Computed values

ωB97M-V//ωB97X-D3(BJ) run on gaseous SiHBr3, name: tribromosilane (remark: not checked against measurements) finished: adiabatic electron affinity EA_ad = 0.91 eV, anion VDE = 2.73 eV
ωB97X-D3(BJ) run on gaseous FeCl2⁻, quartet, anion of: iron dichloride finished: harmonic normal-mode frequency no. 1 of 4 counted from the lowest = 100 1/cm, harmonic normal-mode frequency no. 2 of 4 counted from the lowest = 100 1/cm, harmonic normal-mode frequency no. 3 of 4 counted from the lowest = 283 1/cm, harmonic normal-mode frequency no. 4 of 4 counted from the lowest = 400 1/cm
HSE06 on r²SCAN geometries run on In-Zn-O in the amorphous phase (In:Zn at. ratio 2:1), In atom (bonded to 4 O; to 5 O without the defect; 2.40 Å from the defect) at an O vacancy (charge 0; the missing O was bonded to 2 In and 2 Zn; nearest metals In at 1.7 Å, Zn at 2.2 Å, In at 2.4 Å, Zn at 2.6 Å and Zn at 3.3 Å) (remark: such values missed their lab check, which had only other elements; a learned potential made the glass) finished: ¹¹⁵In NQCC (C_Q) = 271 MHz
r²SCAN+rVV10 run on (100)-oriented β-ZrF4 surface, top Zr atom (originally bonded to 6 F) carrying 2 CO, 1.54 nm² supercell finished: Bader atomic charge of Zr = 2.87 e, Σq_Bader over the ligands = 0.11 e, distance the Zr atom is displaced outwards = 0.06 Å, shortest Zr–surface bond length = 2.06 Å, number of unbroken bonds between the Zr atom and the surface = 5
scalar-relativistic r²SCAN run on rhenium–platinum neutral-atom pair in isolation, state: lowest found, energy reference: free atoms (remark: not checked against measurements) finished: pair interaction energy at an interatomic distance of 1 Å = 303.7 eV
r²SCAN+rVV10 run on non-polar orthorhombic (Pbcn) Hf0.5Zr0.5O2 with Sn on 6.25% of the cation sites and uncompensated vacancies on 3.12% of the O sites, zero stress, one Hf15Zr15Sn2O62 special quasirandom structure (SQS) (remark: not checked against measurements) finished: energy relative to the polar orthorhombic Pca2_1 phase = 112.5 meV per formula unit
rev-vdW-DF2 run on dissociation of surface-bound cyclo[CH2CH2CH2CH2CH] into cyclo[CH2CH2CH2CHCH]* and H* on NbSi2(10-12) terminated by Si (remark: this method missed its lab check) finished: activation barrier relative to the adsorbed reactant = 1.12 eV
r²SCAN+rVV10 run on isolated slab with 8 metal-atom layers built from bulk P42/nmc HfO2 in the (112) orientation, indexed using lattice constants 3.6 × 3.6 × 5.2 Å, O-to-N exchange, 1 × (3 O out, 2 N in) per face per lateral cell of 36 Å² (remark: not checked against measurements; the film left that phase as it relaxed, and what it became depends on the search; the k-mesh can miss a band edge) finished: E_vac − E_VBM at the surface with the higher E_vac = 5.50 eV, surface ionization potential on the side where the vacuum level lies lower = 5.47 eV, electron affinity referenced to the higher of the slab's two vacuum levels = 1.40 eV, E_vac − E_CBM on the side where the vacuum level is lower = 1.37 eV, calculated band-gap energy (counting any surface states) = 4.10 eV
PBEsol run on 3R-Ta2CS2 (R-3m), r2SCAN structure (remark: without dispersion, so weakly bound layers or chains may lie too far apart) finished: ballistic-limit conductance per cross-sectional area, current crossing the (0001) plane = 0.105 ×10¹⁵ S/m², ballistic-limit conductance per cross-sectional area, current crossing the (10-10) plane = 0.460 ×10¹⁵ S/m², ballistic-limit conductance per cross-sectional area, current crossing the (11-20) plane = 0.464 ×10¹⁵ S/m², ballistic-limit conductance per cross-sectional area, current crossing the (10-11) plane = 0.459 ×10¹⁵ S/m²
transition-state theory on r²SCAN+rVV10 run on clean NiAl(110) surface, reaction HfCl4 → HfCl3* + Cl* at a full inhibitor layer of aniline (bound by aniline → C6H6N* + ½ H2; 4.3 per nm²), 0.92 nm² slab cell, gas phase at 10 Pa (remark: not checked against measurements; the inhibitors move aside, over an unknown barrier; the top may be a constrained point on the way into the layer; with estimated vibrations) finished: Arrhenius Ea of the reaction from the adsorbed state at 250 °C = 1.20 eV, log10 of the attempt frequency for reaction from the adsorbed state in s⁻¹ at 250 °C = 12.5, log10 of the surface reaction rate constant relative to the adsorbed state, k in s⁻¹, T = 250 °C = 0.9, log10(k_−1/s⁻¹) for the reverse step at 250 °C = 8.6, log10 of the forward rate per site in s⁻¹ at 250 °C, ignoring the reverse reaction = -8.4
optB88-vdW//r²SCAN+rVV10 run on clean TiN(100) surface, reaction MoCp2H2 → MoH2(C5H5)* + C5H5* (MoCp2H2 = bis(cyclopentadienyl)dihydridomolybdenum) at a full inhibitor layer of butanethiol (bound by BuSH → C4H9S* + ½ H2; 5.6 per nm²), surface cell area 1.78 nm² (remark: not checked against measurements; from a constrained structure, not a true saddle; the inhibitors move aside, over an unknown barrier; the reference layer relaxed to a lower form) finished: transition-state energy referenced to the reactants at infinite separation = 7.49 eV, activation energy Ea referenced to the adsorbed state = 8.02 eV, transition-state destabilization by the inhibitor (positive if raised), inhibited minus uninhibited surface at their respective best sites = 9.44 eV
harmonic transition-state theory on optB88-vdW//rev-vdW-DF2 run on decomposition of adsorbed cyclic CH(O)CHCHCHCH to adsorbed cyclopentadienyl and adsorbed atomic oxygen on the (211) surface of iridium (remark: the same calculation in rev-vdW-DF2 missed its lab check on barriers) finished: lg(k_fwd/s⁻¹) at 200 °C = 0.9, lg(k_fwd/s⁻¹) at 300 °C = 3.0, lg(k_fwd/s⁻¹) at 400 °C = 4.5, log10 of the reverse reaction rate per site in s⁻¹ at unit coverages and 300 °C = -5.5
LDA run on Hf0.5Zr0.5O2:Ti (Pca2₁, Ti on 12.5% of cation sites), (001) growth plane, 0% biaxial strain, disorder represented by a single quasi-random Hf14Zr14Ti4O64 supercell (remark: not checked against measurements) finished: tr(ε^S)/3 (static, relative) = 26.4, out-of-plane static dielectric constant at fixed strain = 26.9, mean electronic dielectric constant = 5.63, κ along the long axis a (static, fixed strain) = 23.1, ε22(0), electronic plus ionic, at fixed strain = 29.2, ε33^S (static, polar axis c) = 26.9
LAK run on 1T'-TaTe2 (C2/m), r2SCAN structure, axes b < c < a (remark: without dispersion, so weakly bound layers or chains may lie too far apart) finished: Fermi velocity averaged over the Fermi surface = 4.11 ×10⁵ m/s
LAK on r²SCAN geometries run on amorphous InGaZnO4 of low density (4.75 g/cm³), O atom (bonded to 2 In, 1 Ga and 1 Zn; 2.71 Å from the defect) at an O vacancy holding one H (charge -1; as H on metal; the missing O was bonded to 2 In, 1 Ga and 1 Zn; nearest metals Ga at 1.7 Å, Zn at 2.6 Å, In at 2.6 Å, In at 3.0 Å and Zn at 3.4 Å) (remark: such values missed their lab check; a learned potential made the glass; it may ionize in a larger cell; metals trap two of the electrons, and in HSE06 such forms are almost never as stable as charge +1; includes a lasting rearrangement of the glass; the sign means little, as η is near 1) finished: oxygen-17 quadrupolar coupling C_Q = -2.46 MHz
RPBE//rev-vdW-DF2 run on CHCCCH2CHCO/Rh(211) (remark: the same calculation in rev-vdW-DF2 missed its lab check) finished: formation energy taking CH4(g), H2O(g) and H2(g) as reference states = 8.21 eV